Simulation summary

## Mg9Ni4Cu5Sb9 (space group I-4m2)
r2SCAN+rVV10 results
mass density: 6.11 g/cm^3
energy relative to the most stable decomposition products: -17 meV/atom
cohesive energy (E_coh): 3.42 eV/atom
density of states at the Fermi energy: 0.23 per eV per atom

## Ir10Au22Be15 (space group Pm)
r²SCAN results
mass density: 16.28 g/cm^3
energy relative to the most stable decomposition products: 41 meV/atom
cohesive energy (E_coh): 4.62 eV/atom
density of states at the Fermi energy: 0.23 per eV per atom

## Zr4O2N3 (space group P-3m1)
r²SCAN results
mass density: 6.26 g/cm^3
cohesive energy (E_coh): 7.16 eV/atom
density of states at the Fermi energy: 0.321 per eV per atom

## YBi2O4Cl (space group P4/mmm)
r2SCAN+rVV10 results
mass density: 7.66 g/cm^3
cohesive energy (E_coh): 5.07 eV/atom

## LiAlC (space group P4/nmm), no spin
r²SCAN results
mass density: 2.34 g/cm^3
cohesive energy (E_coh): 4.44 eV/atom

## Pt2Ti5N4 (space group P-3m1)
DFT-LDA results
mass density: 9.66 g/cm^3
energy relative to the most stable decomposition products: 71 meV/atom
density of states at the Fermi energy: 0.58 per eV per atom

## LaBi4CrV5W3O32 (space group P1)
r2SCAN+rVV10 results
mass density: 6.64 g/cm^3
energy relative to the most stable decomposition products: 53 meV/atom
cohesive energy (E_coh): 5.73 eV/atom

## Ti7V2Sn2C6N2 (space group P-3m1)
r²SCAN results
mass density: 5.88 g/cm^3
cohesive energy (E_coh): 6.41 eV/atom
density of states at the Fermi energy: 0.501 per eV per atom

## Ni3Al2Si3 (space group R-3m)
r²SCAN results
mass density: 5.06 g/cm^3
energy relative to the most stable decomposition products: 11 meV/atom
cohesive energy (E_coh): 4.91 eV/atom
density of states at the Fermi energy: 0.18 per eV per atom

## CoFeV5N7 (space group P3m1)
r²SCAN results
mass density: 6.59 g/cm^3
energy relative to the most stable decomposition products: 65 meV/atom
cohesive energy (E_coh): 5.67 eV/atom
density of states at the Fermi energy: 0.24 per eV per atom

## NbV2O6 (space group P42/mnm)
r²SCAN results
mass density: 5.10 g/cm^3
energy relative to the most stable decomposition products: 8 meV/atom
cohesive energy (E_coh): 6.40 eV/atom
density of states at the Fermi energy: 0.30 per eV per atom

## Pm31ZnN31S (space group Cm)
HSEsol results
mass density: 8.02 g/cm^3
energy relative to the most stable decomposition products: 27 meV/atom

## RbTlTi2O5 (space group C2/m)
r²SCAN results
mass density: 5.24 g/cm^3
energy relative to the most stable decomposition products: 29 meV/atom
cohesive energy (E_coh): 5.62 eV/atom

## HgCo3Si4O11Cl2 (space group Cm)
r2SCAN+U+rVV10 results
mass density: 4.46 g/cm^3
energy relative to the most stable decomposition products: 75 meV/atom

## K3NaZr2Te6 (space group C2/m)
r2SCAN+rVV10 results
mass density: 4.53 g/cm^3
cohesive energy (E_coh): 3.77 eV/atom

## Sc5Ta2N8 (space group C2/m)
r²SCAN results
mass density: 6.57 g/cm^3
energy relative to the most stable decomposition products: 28 meV/atom
cohesive energy (E_coh): 6.83 eV/atom
density of states at the Fermi energy: 0.15 per eV per atom

## PbHf2SiO8 (space group I-42m)
r²SCAN results
mass density: 9.06 g/cm^3
energy relative to the most stable decomposition products: 103 meV/atom
cohesive energy (E_coh): 6.39 eV/atom

## Na3Ga3Te2O12 (space group Ia-3d)
r²SCAN results
mass density: 5.09 g/cm^3
energy relative to the most stable decomposition products: -34 meV/atom
cohesive energy (E_coh): 4.27 eV/atom

## Ti8Al2Pb3N4 (space group Pm)
r²SCAN results
mass density: 7.26 g/cm^3
energy relative to the most stable decomposition products: 93 meV/atom
cohesive energy (E_coh): 5.28 eV/atom
density of states at the Fermi energy: 0.55 per eV per atom

## Tl2Zr8Te9 (space group R3m)
r2SCAN+rVV10 results
mass density: 7.86 g/cm^3
energy relative to the most stable decomposition products: 22 meV/atom
cohesive energy (E_coh): 4.89 eV/atom
density of states at the Fermi energy: 0.30 per eV per atom

## Ba2Pb2ZnO7 (space group P-42_1m)
r²SCAN results
mass density: 6.38 g/cm^3
energy relative to the most stable decomposition products: 126 meV/atom
cohesive energy (E_coh): 4.33 eV/atom

## Sc7Pd40BeSn8 (space group I4/mmm)
r²SCAN results
mass density: 9.66 g/cm^3
energy relative to the most stable decomposition products: 42 meV/atom
cohesive energy (E_coh): 4.62 eV/atom
density of states at the Fermi energy: 0.23 per eV per atom

## MgZnSn2As4 (space group I-4)
r²SCAN results
mass density: 4.92 g/cm^3
energy relative to the most stable decomposition products: 8 meV/atom
cohesive energy (E_coh): 2.98 eV/atom

## antifluorite Na2O
r²SCAN results
mass density: 2.50 g/cm^3
energy relative to the most stable decomposition products: -391 meV/atom
cohesive energy (E_coh): 3.03 eV/atom
experiment: density = 2.36 g/cm³, cohesive energy = 3.03 eV per atom (heats of formation)

## Hf3Os2Bi2 (space group I4/mmm)
r²SCAN results
mass density: 14.17 g/cm^3
energy relative to the most stable decomposition products: 35 meV/atom
cohesive energy (E_coh): 6.20 eV/atom
density of states at the Fermi energy: 0.26 per eV per atom

## Sc4BiAs3 (space group Pm-3m)
r2SCAN+rVV10 results
mass density: 5.79 g/cm^3
energy relative to the most stable decomposition products: 88 meV/atom
cohesive energy (E_coh): 4.91 eV/atom
density of states at the Fermi energy: 0.12 per eV per atom

## YThGe2 (space group Cmcm)
r²SCAN results
mass density: 7.53 g/cm^3
energy relative to the most stable decomposition products: 21 meV/atom
cohesive energy (E_coh): 5.38 eV/atom
density of states at the Fermi energy: 0.37 per eV per atom

## InAl2As3 (space group Cmc2_1)
r²SCAN results
mass density: 4.44 g/cm^3
energy relative to the most stable decomposition products: 6 meV/atom
cohesive energy (E_coh): 3.57 eV/atom

## Gd2Th2UO10 (space group Immm)
r²SCAN results
mass density: 9.57 g/cm^3
energy relative to the most stable decomposition products: 13 meV/atom
cohesive energy (E_coh): 7.45 eV/atom

## CaSc2Zr10C8O8 (space group R-3m)
r²SCAN results
mass density: 5.12 g/cm^3
energy relative to the most stable decomposition products: 165 meV/atom
cohesive energy (E_coh): 7.26 eV/atom
density of states at the Fermi energy: 0.08 per eV per atom

## ZrAl4C4 (space group P-3m1)
r²SCAN results
mass density: 3.86 g/cm^3
energy relative to the most stable decomposition products: 20 meV/atom
cohesive energy (E_coh): 6.00 eV/atom

## NiAlGe (space group F-43m)
GGA-PBEsol results
mass density: 6.04 g/cm^3
energy relative to the most stable decomposition products: -5 meV/atom
density of states at the Fermi energy: 0.34 per eV per atom